Calculated properties

When the (101̄3) surface of IrMn₃ (space group P6₃/mmc) is calculated with r2SCAN, the work function is 4.21 eV.

When Mg2GeS4 (space group Pnma) is calculated with G0W0 with the Bethe-Salpeter equation (from r2SCAN), the energy of the lowest direct exciton by G0W0 and the Bethe-Salpeter equation is 3.98 eV and the calculated binding energy of the exciton that the optical gap counts is 0.39 eV.